Calculated properties

PBE gives tetragonal SrHfO3 (space group I4/mcm) a volume per atom of 14.0 A^3/atom.
PET-MAD-S 1.6 (machine-learned potential) predicts that ordered AgTa₀.₅Nb₀.₅O₃ (space group R3, No. 146) (-1.5% isotropic strain within the (0001) plane) has a volume per atom of 11.9 A^3/atom.
r2SCAN predicts that ordered Ta₀.₅Nb₀.₅Si₂ (space group P2, No. 3) has a volume per atom of 14.5 A^3/atom.
PBE gives TiReSi (space group P6̄2m, No. 189) (under uniaxial strain of +1% in the [0001] direction) a volume per atom of 14.6 A^3/atom.